First-principles data

When tetragonal SrHfO₃ is calculated with r²SCAN, the D_calc is 7.63 g cm⁻³, the E_compound − E_competing phases is 7 meV atom⁻¹ and the cohesive energy per atom is 6.98 eV atom⁻¹. Experiment gives SrHfO3 (orthorhombic perovskite, Pnma) a density of 7.6 g/cm³.